Computed values

Calculations on CaYScTe2Se2 [P2/m] with RPBE (remark: doubtful: it includes the strain energy of another functional's geometry) yield an E_mix (ref. CaY2Te2Se2 and CaSc2Te2Se2, both P2/m) of 9.416 meV per atom.